Computed values

isolated HfO₂(010) slab of 6 cation layers cleaved from the bulk polar orthorhombic Pmn21 phase, 1 adsorbed H₂O per face per 26 Å² surface unit cell, indices based on a 3.4 × 5.1 × 3.8 Å unit cell / r2SCAN+rVV10 (remark: not checked against measurements) / percent change in the distance between cation planes 1 and 2 with respect to the bulk (counting inward from each surface and averaging the two) 0.9 % / percent change in the distance between cation planes 2 and 3 with respect to the bulk (counting inward from each surface and averaging the two) -0.1 % / percent change in the distance between cation planes 3 and 4 with respect to the bulk (counting inward from each surface and averaging the two) 0.1 %
reaction (CH3)2NNH2* → N(CH3)2* + NH2* on Ir(111) precovered with 1.9 hfac per nm², 1.61 nm² cell, hfac: hexafluoroacetylacetonate / rev-vdW-DF2 (remark: this method missed its lab check on clean surfaces' barriers) / activation energy from the adsorbed reactant 0.34 eV
an extra Hf atom in amorphous HfO2, Fermi level at mid-gap / PBEsol on r2SCAN geometries (remark: not checked against measurements; a learned potential made the glass) / stable charge state q 4 e
amorphous 1:4:1 indium-gallium-zinc oxide, Ga atom (bonded to 5 O at 1.85 to 1.97 Å), non-defective cell, melt-quench realization 8 / LAK on r2SCAN geometries (remark: such values missed their lab check; a learned potential made the glass) / C_Q(⁷¹Ga) 19.8 MHz
SiGe (F-43m) with Zn on 6.25% of the Si sites (1.5×10²¹ cm⁻³), ordered alloy, periodic array of neutral dopants, at the undoped r2SCAN lattice, no spin-orbit coupling / HSE06 on r2SCAN geometries (remark: not checked against measurements) / change in VBM energy due to doping, with the host atom cores as reference 0.442 eV / spectral weight P_Km(k) of the valence band edge state 82 % / fraction of the valence band edge state on zinc 7.0 % / doping-induced conduction band edge shift (aligned at the host cores) 0.144 eV / CBM spectral weight 97 % / fraction of the conduction band edge state on zinc 1.9 %
beta-Si₃N₄ in P6₃/m, Mg–P defect pair (Mg_Si–P_Si), charge +1, spin 1, about C1 symmetry, nucleus: Si with 4 N at 1.72 to 1.74 Å, 1.74 Å from the atom with the most spin / DD-PBE0 on HSE06 geometries / Voronoi spin population of the atom 0.002 electrons
4H-SiC(0001) with a monolayer of OH (one on each top Si site), C atom (bonded to 3 H and Al; one of 3 alike) of intact adsorbed AlMe3, areal coverage of 1.02 per square nanometer / HSE06 ΔSCF on r2SCAN+rVV10 geometries (remark: not checked against measurements; an idealized termination) / shift in C 1s binding energy from that of C bonded to 3 H and Al in gaseous trimethylaluminum (TMA) -1.86 eV
amorphous 2:1:3 indium-gallium-zinc oxide, Ga atom (bonded to 5 O and 1 H; to 5 O without the defect; 1.89 Å from the defect) at interstitial H (charge -1; as H on metal; nearest metals In at 1.8 Å, Ga at 1.9 Å, Zn at 2.5 Å, Zn at 3.2 Å and In at 3.3 Å) / DFT-r2SCAN (remark: such values missed their lab check; a learned potential made the glass; usually not the lowest form at this charge; includes a lasting rearrangement of the glass) / C_Q(⁷¹Ga) -19.9 MHz / electric field gradient asymmetry parameter 0.72
reaction Ti(N(CH3)2)2Cl2* → Ti(N(CH3)2)Cl2* + N(CH3)2* on Al-terminated γ-TiAl(110) precovered with 17.5 Al per nm², in-plane cell area 1.37 nm² / RPBE//rev-vdW-DF2 / transition-state energy referenced to the vapour-phase reactant 0.71 eV / coverage-induced shift of the transition-state energy from its clean-surface value, both relative to the gas phase 0.58 eV
hexagonal La₂O₃, F–Ge defect pair (F_O–Ge_La), lowest-energy configuration for each charge state / DFT-HSE06 (remark: not checked against measurements) / formation enthalpy change ΔH_f of the defect (q = +2, E_F = E_VBM) at -1.5% hydrostatic volumetric strain 22 meV / formation enthalpy change ΔH_f of the defect (q = +2, E_F = E_VBM) at +1.5% hydrostatic volumetric strain -39 meV / change in defect formation energy at -2% biaxial strain in the (001) plane for charge state +2, with the Fermi level at the VBM -350 meV / change in defect formation energy at +2% biaxial strain in the (001) plane for charge state +2, with the Fermi level at the VBM 396 meV / change in defect formation energy at -1% strain under uniaxial stress along [100] for charge state +2, most favorable orientation, Fermi level at the VBM 18 meV / change in defect formation energy at +1% strain under uniaxial stress along [100] for charge state +2, most favorable orientation, Fermi level at the VBM 23 meV
rutile-type SnO₂(110) slab with 1.6 HBr per nm² adsorbed on its originally bare surface, removal of one surface atom as H2O(g), surface area of 1.29 nm² per cell / HSE06//r2SCAN+rVV10 (remark: not checked against measurements; an upper bound; sensitive to the slab's thickness) / lowest removal energy found among the sites, with any ligands supplied by the surface 4.64 eV
monoclinic ZrO₂, Ta–vacancy defect pair (Ta_Zr–Vac_O), lowest-energy configuration for each charge state / DFT-HSE06 (remark: not checked against measurements) / ε(0/-) − E_v 4.91 eV / pressure dependence of the (0/-1) level above E_V, d(E_T − E_V)/dP 1 meV/GPa / shift per unit pressure of the (0/-1) trap depth measured from the conduction band edge, E_C − E_T -4 meV/GPa
solid CB4F6O (SMILES [O+]#C[B-](B(F)F)(B(F)F)B(F)F), molecular crystal, space group P21/c, 8 formula units per primitive cell / PBE0-D4//rev-vdW-DF2 (remark: the same calculation in rev-vdW-DF2 missed its lab check on differences between like compounds; melting and decomposition are ignored) / base-10 logarithm of the vapor pressure in Pa at -75 °C -0.9 / base-10 logarithm of the vapor pressure in Pa at -25 °C 2.5 / base-10 logarithm of the vapor pressure in Pa at 25 °C 4.8 / temperature at which the vapour pressure of the solid reaches 1 Torr 241 K
AlH2(dmap) adsorbed on Al-terminated NiAl(100), dmap: 1-dimethylamino-2-propoxide / detailed balance with unit sticking on r2SCAN+rVV10//rev-vdW-DF2 (remark: the same calculation in rev-vdW-DF2 missed its lab check on binding energies) / log10 of the desorption rate constant in s⁻¹ at 200 °C -19.1 / log10 of the desorption rate constant in s⁻¹ at 300 °C -12.5 / log10 of the desorption rate constant in s⁻¹ at 400 °C -7.9
In-Zn-O in the amorphous phase (In:Zn at. ratio 1:5), Zn atom (bonded to 4 O at 1.96 to 2.04 Å) (the higher in coupling of 2 such), non-defective cell, melt-quench realization 3 / r2SCAN with semicore states (remark: such values missed their lab check; a learned potential made the glass) / ⁶⁷Zn NQCC (C_Q) 18.4 MHz
bixbyite In2O3 in Ia-3, B on O's site, charge +5, B relaxed off the site, like an interstitial beside a vacancy, no free-carrier scattering, 1e20 defects/cm³ / r2SCAN + T-matrix and Boltzmann transport (remark: this method missed its lab check on dopants that give free carriers; the defect's scattering is probably a little low) / κ_ph at 300 K for a 20 nm phonon-boundary scattering length 2.83 W/m·K / κ_ph at 300 K for a 100 nm phonon-boundary scattering length 4.12 W/m·K / κ_ph at 300 K for a 1000 nm phonon-boundary scattering length 6.56 W/m·K
ordered Mg₀.₁₂₅Zn₀.₈₇₅Se in F4̄3m, Cr on the Zn site, ordered compound, not a random alloy, Wyckoff site 4b, 4 × Se at d_avg = 2.47 Å / DFT-r2SCAN / nearest-neighbour Cr–Se distance, charge state -1 2.55 Å / off-center displacement of Cr (charge state -1) 0.00 Å
Si(100)-(2×1), with one Br on each dimer atom, etch step (*Si)2(*SiBr)SiBr + NH3(g) → (*Si)2(*SiBr)Si(NH2) + HBr(g) (NH3 replacing Br), 1.18 nm² cell / RPBE//r2SCAN+rVV10 (remark: not checked against measurements) / ΔE_ads prior to reaction (< 0 when bound) 0.06 eV / net energy change from isolated reactants to isolated products 0.34 eV / final-state energy relative to the separated reactants (products still adsorbed) 0.45 eV / desorption energy E_des of the volatile product -0.11 eV
β-Ga₂O₃ in C2/m, In–Mg defect pair (In_Ga–Mg_Ga), charge 0, spin 1/2, on the Ga site with 6 O at a mean 2.00 Å and the Ga site with 6 O at a mean 2.00 Å, about C1 symmetry, nucleus: In with 6 O at 2.08 to 2.20 Å, part of the defect, 4.8 Å from the atom with the most spin / DD-PBE0 on HSE06 geometries (remark: the isotropic part lacks core polarization) / Fermi contact hyperfine parameter a of ¹¹⁵In -5.92 MHz / ¹¹⁵In dipolar hyperfine coupling T (A∥ = A_iso + 2T) 0.39 MHz
O + Zn(C₂H₅)₂ → OH + Zn(CH₃CH)(C₂H₅) (abstraction, gas phase) / ωB97M-V//ωB97X-D3(BJ) / ΔH_rxn at 298 K -33.5 kJ mol⁻¹ / reaction Gibbs energy Δ_rG at 100 °C and 1 bar -48.3 kJ mol⁻¹ / reaction Gibbs energy Δ_rG at 200 °C and 1 bar -52.3 kJ mol⁻¹ / reaction Gibbs energy Δ_rG at 300 °C and 1 bar -56.3 kJ mol⁻¹ / reaction Gibbs energy Δ_rG at 400 °C and 1 bar -60.4 kJ mol⁻¹
RhSi in P213, free-standing 1.3 nm diameter [111] nanowire, 84 atoms per repeat, as Rh42Si42 / RPBE on rescaled r2SCAN geometries (remark: not checked against measurements; partly reconstructed from the ideal cut) / E − E_bulk per atom at 0 K 0.418 eV/atom / excess energy normalized by the nominal surface area at 0 K 1.66 J m⁻²
decomposition of surface-bound Ni(CO) to Ni* and CO* on Al-terminated Ni₂Al₃ (101̄1) / optB88-vdW//rev-vdW-DF2 (remark: the same calculation in rev-vdW-DF2 missed its lab check) / activation energy from the adsorbed reactant 0.89 eV
Si–N bond cleavage by H₃PO₄ together with H₃O⁺ in the silicon nitride cluster model Si(NHSiH₃)₃-NH₂ in aqueous solution, associative reaction path, 1 M etchant as a preformed complex, 3 added explicit waters / PBE0-D3(BJ)/SMD//B3LYP-D4 (remark: this method missed its lab check) / relative Gibbs energy of the pre-reactive complex (25 °C, separated reactants as zero) -15.3 kJ mol⁻¹ / ΔG_TS1 relative to the sum of the isolated reactants (Si–O bond making, T = 25 °C) -5.5 kJ mol⁻¹ / ΔG of the first intermediate (adduct) vs. separated reactants at 25 °C -22.8 kJ mol⁻¹ / G_rel of the 2nd TS (H transfer, 25 °C, reference: reactants at infinite separation) -26.6 kJ mol⁻¹ / Gibbs free energy of the second intermediate (adduct) relative to the separated reactants at 25 °C -45.9 kJ mol⁻¹ / free energy at 25 °C of the third activated complex (cleavage of the Si-N bond) with the separated reactants taken as zero -28.3 kJ mol⁻¹
alpha-cristobalite SiO₂ (101) surface carrying 4.9 × 10¹⁴ single silanols/cm², band of the Si-O stretch of OH bonded to Si (mixed with the motion of the slab's own bonds; one mode per cell) at the reacting site after the step O-HfBr3* + H2S → O-HfBr2(SH)* + HBr (earlier: HfBr4 binds at O-H and loses Br as HBr), in-plane cell area of 1.6 nm² / HSE06-D3(BJ) (remark: such values missed their lab check in r2SCAN+rVV10; the product may have lower forms) / ω_harm 959 cm^-1